{"formula": "PuTe2", "sg": "P4/nmm", "case": "neutral Pu vacancy, 24-atom cell", "xc": "HSE06 hybrid DFT", "N(E) within ~0.4 eV of E_F [states/eV per atom]": 0.223, "degree of spin polarisation around E_F [%]": 5.68, "net spin magnetisation per cell [μ_B]": 34.18, "maximum local spin moment [μ_B]": 4.894}
{"formula": "beta-Ti3Au", "case": "Ta on the Au site, 1-in-8 replacement", "xc": "SCAN+rVV10", "N(E) within ~0.4 eV of E_F [states/eV per atom]": 1.139}
{"formula": "C15 YbFe2", "xc": "MGGAC", "remark": "4f moments left out", "N(E) within ~0.4 eV of E_F [states/eV per atom]": 1.223, "degree of spin polarisation around E_F [%]": -78.76, "maximum local spin moment [μ_B]": 2.667}
{"formula": "TaMoSi2C4", "sg": "P3m1", "case": "W substituting for Mo, 1 in 4", "xc": "r2SCAN+SOC", "N(E) within ~0.4 eV of E_F [states/eV per atom]": 0.332}
{"formula": "NbNi", "sg": "P4/nmm", "xc": "r2SCAN meta-GGA", "N(E) within ~0.4 eV of E_F [states/eV per atom]": 0.661, "Hill shear modulus [GPa]": 59.47, "Hill Young's modulus E_H [GPa]": 162.6, "C11 [GPa]": 245.8, "C12 [GPa]": 204.8, "C13 [GPa]": 159.2, "measured": "NbNi (amorphous): Young's modulus = 129.4 GPa"}
{"formula": "Hf6RuGa2", "sg": "P-62m", "case": "Cd on the Ga site, 1-in-6 replacement", "xc": "DFT (PBEsol)", "N(E) within ~0.4 eV of E_F [states/eV per atom]": 0.999}
{"formula": "RhPd7", "sg": "Fm-3m", "case": "neutral B interstitial defect, 32-atom supercell", "xc": "HSE06 hybrid DFT", "N(E) within ~0.4 eV of E_F [states/eV per atom]": 1.067}
{"formula": "Rb2KAs", "sg": "Cmcm", "xc": "DFT (PBEsol)", "N(E) within ~0.4 eV of E_F [states/eV per atom]": 0.789}
{"formula": "Nb3Si2", "sg": "P4/mbm", "case": "Pt on the Si site, 1-in-12 replacement", "xc": "HSE06 hybrid DFT", "N(E) within ~0.4 eV of E_F [states/eV per atom]": 0.368}
{"formula": "Sc6CuTe2", "sg": "P-62m", "case": "I on the Te site, 1-in-6 replacement", "xc": "HSE06 hybrid DFT", "N(E) within ~0.4 eV of E_F [states/eV per atom]": 0.690}
{"formula": "Pd9GaSn2", "sg": "I4mm", "case": "neutral Sn vacancy (site 2 of 2), 24-atom supercell", "xc": "N12", "N(E) within ~0.4 eV of E_F [states/eV per atom]": 0.711}
{"formula": "B1 chromium(III) nitride", "case": "Hf on the Cr site, with 6.25% hafnium", "xc": "r2SCAN meta-GGA", "remark": "not the ground state", "N(E) within ~0.4 eV of E_F [states/eV per atom]": 0.223, "degree of spin polarisation around E_F [%]": 54.49, "net spin magnetisation per cell [μ_B]": 44.4, "maximum local spin moment [μ_B]": 2.631}
{"formula": "rutile-type iridium(IV) oxide", "case": "Nb on the Ir site, 1-in-8 replacement", "xc": "HSE06 hybrid DFT", "N(E) within ~0.4 eV of E_F [states/eV per atom]": 0.302}
{"formula": "TaSnSSe3", "sg": "P3m1", "case": "I on the S site, 1-in-4 replacement", "xc": "r2SCAN+D3(BJ)", "remark": "doubtful: the average over energy may be far from the value at the Fermi level itself, and can even change the other way", "N(E) within ~0.4 eV of E_F [states/eV per atom]": 0.273}
{"formula": "Ir5In2Sn5", "sg": "I4mm", "case": "Pb on the In site, 1-in-6 replacement", "xc": "GAM", "remark": "doubtful: the average over energy may be far from the value at the Fermi level itself, and can even change the other way", "N(E) within ~0.4 eV of E_F [states/eV per atom]": 0.411}
{"formula": "TaW2MoP4", "sg": "P3m1", "case": "Hf on the W site (site 1 of 2), 1-in-8 replacement", "xc": "BEEF-vdW", "N(E) within ~0.4 eV of E_F [states/eV per atom]": 0.396}
{"formula": "Ag3Cu2Al3", "sg": "P3m1", "case": "neutral Cu-on-Al antisite defect (next to 3 Ag and 9 Al), 32-atom supercell", "xc": "DFT (PBEsol)", "N(E) within ~0.4 eV of E_F [states/eV per atom]": 0.306}
{"formula": "CaIrFeGe2", "sg": "I-4m2", "case": "Ru on the Fe site, 1-in-5 replacement", "xc": "DFT (PBEsol)", "N(E) within ~0.4 eV of E_F [states/eV per atom]": 0.635, "degree of spin polarisation around E_F [%]": -33.83, "net spin magnetisation per cell [μ_B]": 3.028, "maximum local spin moment [μ_B]": 0.858}
{"formula": "La3Rh2", "sg": "R-3", "xc": "HSE06 hybrid DFT", "N(E) within ~0.4 eV of E_F [states/eV per atom]": 0.650}
{"formula": "ordered Cd0.8Hg0.2O", "sg": "C2/m", "xc": "r2SCAN meta-GGA", "N(E) within ~0.4 eV of E_F [states/eV per atom]": 0.310}
{"formula": "ordered FeGa0.5Al0.5", "sg": "P4/mmm", "case": "neutral Al-on-Fe antisite defect, 32-atom supercell", "xc": "r2SCAN meta-GGA", "remark": "doubtful", "N(E) within ~0.4 eV of E_F [states/eV per atom]": 0.611, "degree of spin polarisation around E_F [%]": -51.23, "net spin magnetisation per cell [μ_B]": 17.3, "maximum local spin moment [μ_B]": 2.064}
{"formula": "Mg6ZnGa", "sg": "Amm2", "case": "neutral Zn vacancy, 32-atom cell", "xc": "MS0", "N(E) within ~0.4 eV of E_F [states/eV per atom]": 0.353}
{"formula": "Sr4Ni4SbAs3N2", "sg": "P1", "xc": "WC", "N(E) within ~0.4 eV of E_F [states/eV per atom]": 0.620}
{"formula": "Pd2Sn4Sb", "sg": "R-3m", "case": "neutral Sn vacancy (4-fold site), 28-atom supercell", "xc": "LAK", "N(E) within ~0.4 eV of E_F [states/eV per atom]": 0.421}